First-principles data

Calculations on the (1 1 0) facet of cubic Cu$_3$Pt$_2$Ta$_2$O$_{12}$ in Pn$\bar{3}$ with r²SCAN+U (remark: may be polar) yield a γ$_{surf}$ of 1.63 J/m2.
With DFT-r2SCAN, we obtain for the (0001) facet of trigonal CsSc$_2$Si$_2$Te$_2$ in P$\bar{3}$m1 a γ$_{surf}$ of 0.38 J/m2.
Calculations on the (0 0 1) facet of tetragonal Ti$_2$IrPd$_2$ in I4/mmm with DFT-r2SCAN yield a γ$_{surf}$ of 2.06 J/m2.
Calculations on the (2 0 $\bar{1}$) facet of monoclinic Rb$_{13}$K$_4$CuC$_{18}$O$_{18}$N$_{18}$ in C2 with DFT-r2SCAN yield a γ$_{surf}$ of 0.28 J/m2.
With DFT-r2SCAN, we obtain for the (3 3 1) facet of cubic In$_2$HfBr$_6$ in Fm$\bar{3}$m (remark: perhaps lowered by a distortion) a γ$_{surf}$ of 0.05 J/m2.
With DFT-r2SCAN, we obtain for the (1 0 0) facet of orthorhombic FeCo$_2$Si$_3$ in Cmmm a γ$_{surf}$ of 1.45 J/m2.
With DFT-r2SCAN, we obtain for the (1 1 1) facet of LiMgPdSn-type TiFeCoAl (treated as non-magnetic) (remark: may be polar) a γ$_{surf}$ of 3.41 J/m2.
As measured, BaF2 (phase not stated) has a surface energy of 0.28 J/m² (78 K). Calculations on the (10-11) surface of BaF2 in P-62m with DFT-r2SCAN yield a γ$_{surf}$ of 0.55 J/m2.
With r²SCAN+rVV10, we obtain for the (1 1 8) facet of tetragonal CdBe$_4$Te$_5$ in I$\bar{4}$m2 a γ$_{surf}$ of 0.60 J/m2.
With DFT-r2SCAN, we obtain for the (0 0 1) facet of triclinic Bi$_5$Ti$_2$Ta$_{15}$Nb$_2$O$_{54}$ in P1 a γ$_{surf}$ of 0.98 J/m2.
Calculations on the (1 0 1) facet of tetragonal AgMnS$_2$ in I$\bar{4}$2d with DFT-r2SCAN yield a γ$_{surf}$ of 0.49 J/m2.
With r²SCAN+D4, we obtain for the (0 0 1) facet of monoclinic TaS$_2$Cl$_2$ in C2/m a γ$_{surf}$ of 0.10 J/m2.